First-principles data

| Compound | Symmetry | System | Functional | Remark | Result |
|---|---|---|---|---|---|
| tetragonal AgLuP2 | P4/nmm | - | r2SCAN meta-GGA | - | density of states N(E) averaged over approximately EF ± 0.2 eV 0.244 states/eV per atom |
| triclinic H3Se2 | P1 | pressurized to 2 GPa | r2SCAN meta-GGA | doubtful | hole effective mass (harmonic mean over directions) 1.046 m_0 |